Calculated properties

CrSi (space group P213), +1.5% biaxial strain in the (110) plane by TPSS (remark: doubtful: the average over energy may be far from the value at the Fermi level itself, and can even change the other way) -> average DOS within approximately ±0.2 eV of the Fermi level 1.071 states/eV per atom
Al5N2As3 (space group R3m) by PET-OMat-S (machine-learned potential) -> bulk modulus B 86 GPa